Simulation summary

Within r²SCAN, the (1 0 0) surface plane of mercury sulfide (HgS) (Pmn2₁) (15.3-Å-thick slab) is found to have an absorptance of the freestanding film at 589 nm of 2.505 % and an absorptance of the freestanding film at 193 nm of 24.14 %.
The (100) surface of CsH2I (Pmmn) (10.8 Å film) was studied in PBEsol+D3(BJ), where its absorptance of the freestanding film at 589 nm equals 0.000 % and its absorptance of the freestanding film at 193 nm equals 14.22 %.
Within r²SCAN, the (0 0 1) surface plane of B1 potassium bromide (19.7-Å-thick slab) is found to have an absorptance of the freestanding film at 589 nm of 0.000 % and an absorptance of the freestanding film at 193 nm of 4.913 %.